Calculated properties

formula	symmetry	system	theory	remark	result
bixbyite In2O3	Ia-3	Gd on In's site, C2-symmetric In site, neutral, 1e20 defects/cm³	HSE06 (partly with r2SCAN force constants) + T-matrix and Boltzmann transport	the same calculation in r2SCAN missed its lab check	mean phonon scattering rate at 0.5 THz due solely to defect-induced IFC changes 0.0034 ns⁻¹; mean phonon scattering rate at 1 THz due solely to defect-induced IFC changes 0.053 ns⁻¹; mean phonon scattering rate at 1.5 THz due solely to defect-induced IFC changes 0.29 ns⁻¹; mean phonon scattering rate at 2 THz due solely to defect-induced IFC changes 1.2 ns⁻¹; mean phonon scattering rate at 3 THz due solely to defect-induced IFC changes 8.9 ns⁻¹; mean phonon scattering rate at 4 THz due solely to defect-induced IFC changes 8.6 ns⁻¹
wurtzite InN	-	Fe interstitial (Fe(i)), 1 × 10^20 defects per cm^3, each with charge +2 and 4 unpaired electrons, no phonon scattering by free carriers	PBEsol (partly with r2SCAN force constants) + T-matrix and Boltzmann transport	the same calculation in r2SCAN missed its lab check on dopants that give free carriers; the defect's scattering is probably a little low; leaves out scattering by the defect's spin or reorientation; the host's gap nearly or wholly closes in this functional	mean phonon scattering rate at 0.5 THz due solely to defect-induced IFC changes 0.013 ns⁻¹; mean phonon scattering rate at 1 THz due solely to defect-induced IFC changes 0.27 ns⁻¹; mean phonon scattering rate at 1.5 THz due solely to defect-induced IFC changes 2.0 ns⁻¹; mean phonon scattering rate at 2 THz due solely to defect-induced IFC changes 13 ns⁻¹; mean phonon scattering rate at 3 THz due solely to defect-induced IFC changes 77 ns⁻¹; mean phonon scattering rate at 4 THz due solely to defect-induced IFC changes 76 ns⁻¹
zinc-blende InP	F-43m, cubic	Pt interstitial (Pt(i)), uncharged defects, concentration 1×10^20 cm^-3	r2SCAN + T-matrix and Boltzmann transport	this method missed its lab check; rough, as an atom is too loosely held to be harmonic	mean phonon scattering rate at 0.5 THz due solely to defect-induced IFC changes 1.0 ns⁻¹; mean phonon scattering rate at 1 THz due solely to defect-induced IFC changes 130 ns⁻¹; mean phonon scattering rate at 1.5 THz due solely to defect-induced IFC changes 91 ns⁻¹; mean phonon scattering rate at 2 THz due solely to defect-induced IFC changes 72 ns⁻¹; mean phonon scattering rate at 3 THz due solely to defect-induced IFC changes 62 ns⁻¹
monoclinic ZrO2	P21/c, monoclinic	Zn substituting for Zr (Zn(Zr)), net charge -2 per defect, number density 1 x 10^20/cm^3, scattering by free charge carriers excluded	HSE06 (partly with r2SCAN force constants) + T-matrix and Boltzmann transport	the same calculation in r2SCAN missed its lab check on dopants that give free carriers; the defect's scattering is probably a little low; the host's anharmonic force constants fit less well than usual	mean phonon scattering rate at 3 THz due solely to defect-induced IFC changes 130 ns⁻¹; mean phonon scattering rate at 4 THz due solely to defect-induced IFC changes 110 ns⁻¹
3C-SiC	F-43m, cubic	Ni interstitial (Ni(i)), charge state +1, 1 unpaired electron, free-carrier scattering neglected, defect concentration 1 × 10²⁰ cm⁻³	HSE06 (partly with r2SCAN force constants) + T-matrix and Boltzmann transport	the same calculation in r2SCAN missed its lab check on dopants that give free carriers; the defect's scattering is probably a little low; leaves out scattering by the defect's spin or reorientation	mean phonon scattering rate at 2 THz due solely to defect-induced IFC changes 0.27 ns⁻¹; mean phonon scattering rate at 3 THz due solely to defect-induced IFC changes 1.8 ns⁻¹; mean phonon scattering rate at 4 THz due solely to defect-induced IFC changes 9.5 ns⁻¹; mean phonon scattering rate at 6 THz due solely to defect-induced IFC changes 120 ns⁻¹; mean phonon scattering rate at 8 THz due solely to defect-induced IFC changes 82 ns⁻¹; mean phonon scattering rate at 12 THz due solely to defect-induced IFC changes 100 ns⁻¹
B4 ZnO	-	Sb substituting for Zn (Sb(Zn)), charge state +2, 1 unpaired electron, free-carrier scattering neglected, defect concentration 1 × 10²⁰ cm⁻³	PBEsol (partly with r2SCAN force constants) + T-matrix and Boltzmann transport	the same calculation in r2SCAN missed its lab check on dopants that give free carriers; the defect's scattering is probably a little low; leaves out scattering by the defect's spin or reorientation; the longest shear waves are probably too slow	mean phonon scattering rate at 0.5 THz due solely to defect-induced IFC changes 0.72 ns⁻¹; mean phonon scattering rate at 1 THz due solely to defect-induced IFC changes 11 ns⁻¹
alpha-Al2O3	R-3c, rhombohedral	P interstitial (P(i)), net charge -1 per defect, number density 1 x 10^20/cm^3, scattering by free charge carriers excluded	r2SCAN + T-matrix and Boltzmann transport	this method missed its lab check on dopants that give free carriers; the defect's scattering is probably a little low	mean phonon scattering rate at 2 THz due solely to defect-induced IFC changes 3.9 ns⁻¹; mean phonon scattering rate at 3 THz due solely to defect-induced IFC changes 28 ns⁻¹; mean phonon scattering rate at 4 THz due solely to defect-induced IFC changes 210 ns⁻¹; mean phonon scattering rate at 6 THz due solely to defect-induced IFC changes 310 ns⁻¹; mean phonon scattering rate at 8 THz due solely to defect-induced IFC changes 250 ns⁻¹; mean phonon scattering rate at 12 THz due solely to defect-induced IFC changes 270 ns⁻¹
zinc-blende ZnSe	F-43m, cubic	In substituting for Zn (In(Zn)), net charge +1 per defect, number density 1 x 10^20/cm^3, scattering by free charge carriers excluded	r2SCAN + T-matrix and Boltzmann transport	this method missed its lab check on dopants that give free carriers; the defect's scattering is probably a little low	mean phonon scattering rate at 0.5 THz due solely to defect-induced IFC changes 0.0075 ns⁻¹; mean phonon scattering rate at 1 THz due solely to defect-induced IFC changes 0.18 ns⁻¹; mean phonon scattering rate at 1.5 THz due solely to defect-induced IFC changes 1.6 ns⁻¹; mean phonon scattering rate at 2 THz due solely to defect-induced IFC changes 16 ns⁻¹; mean phonon scattering rate at 3 THz due solely to defect-induced IFC changes 7.0 ns⁻¹